Within optB88-vdW//rev-vdW-DF2, the reaction C2H5* + O* → C2H4* + OH* on the Pt(111) surface (remark: not checked against measurements) is found to have a ΔE of reaction with adsorbates at infinite separation of -0.21 eV.
Within harmonic transition-state theory on r²SCAN+rVV10//rev-vdW-DF2, the reaction SiO* → O* + Si* on Ru/Si-terminated CsCl-type RuSi(110) (remark: the same calculation in rev-vdW-DF2 missed its lab check on barriers; a pose that displaces a surface atom is lower) is found to have a log10 of the forward rate coefficient in s⁻¹ at 200 °C of 2.6, a log10 of the forward rate coefficient in s⁻¹ at 300 °C of 4.2 and a log10 of the forward rate coefficient in s⁻¹ at 400 °C of 5.4.
the gas-phase ion-pair formation e⁻ + SnCl3(NHtBu) → SnCl3⁻ + NHtBu⁺ (rearranged) + e⁻ was studied in ωB97M-V//ωB97X-D3(BJ) (remark: not checked against measurements), where its Eth (thermochemical, 0 K) equals 3.72 eV.
Within PBE0-D3(BJ)//ωB97X-D3(BJ), the gas-phase ion-pair formation e⁻ + n-C4H10 → nPr⁺ (rearranged) + CH3⁻ + e⁻ (parent molecule: butane) (remark: not checked against measurements) is found to have an Eth (thermochemical, 0 K) of 10.94 eV.
Within harmonic transition-state theory on r²SCAN+rVV10//rev-vdW-DF2, the CH3NC(CH2)NCH3* → CH3NCCH2* + CH3N* reaction on silicon-terminated IrSi(011) (axes b < a < c) (remark: the same calculation in rev-vdW-DF2 missed its lab check on barriers) is found to have a log10 of the forward rate coefficient in s⁻¹ at 200 °C of 1.7, a log10 of the forward rate coefficient in s⁻¹ at 300 °C of 3.7, a log10 of the forward rate coefficient in s⁻¹ at 400 °C of 5.1 and a 300 °C reverse rate constant per site at unit coverages, log10(k/s⁻¹) of 3.9.
Within r²SCAN+rVV10, the etch step *Hf + *OH + HF(g) + H2O(g) → *Hf-F + H2O(g) + H2O(g) (HF turning OH into H2O, with H2O as the proton's relay) on aminated monoclinic HfO2(001) surface carrying 3.8 μ-NH2 and 3.8 μ-OH groups per nm² (1.06 nm^2 surface supercell) (remark: not checked against measurements; a barrierless path may exist; the surface is metastable, as it has a lower form) is found to have an energy barrier from the adsorbed state of 0.09 eV and a TS energy relative to separated reactants of -1.17 eV.
Within ωB97M-V/C-PCM//B3LYP-D4, the cleavage of the Si-N bond in Si(NHSiH3)(OH)2-NHSiH3 (a Si3N4 model cluster) by aqueous F⁻ (3 additional explicit water molecules, 1 M etchant, associative mechanism) (remark: this method missed its lab check) is found to have a ΔGRC relative to isolated reactants (T = 25 °C) of 16.9 kJ mol⁻¹, a ΔG‡(TS1) vs. separated reactants (Si–F formation, 25 °C) of 46.5 kJ mol⁻¹, a free energy of intermediate 1 (adduct) at 25 °C with respect to the separated reactants of 27.4 kJ mol⁻¹, a ΔG of the second intermediate vs. separated reactants (adduct, 25 °C) of 55.3 kJ mol⁻¹, a free energy of the third transition state (Si-N bond breaking with hydrogen transfer) with respect to the isolated reactants at 25 °C of 67.5 kJ mol⁻¹ and a product-complex free energy at 25 °C, referenced to the free reactants of 0.9 kJ mol⁻¹.
an isolated neutral Si–Se atom pair (lowest-lying state found, classical elastic scattering, repulsive part of the interaction, vs. relative kinetic energy) was studied in scalar-relativistic Hartree-Fock (remark: not checked against measurements), where its diffusion cross section at 100 eV equals 3.50 Å², its diffusion cross section at 300 eV equals 1.98 Å², its diffusion cross section at 1000 eV equals 0.995 Å² and its diffusion cross section at 3000 eV equals 0.459 Å².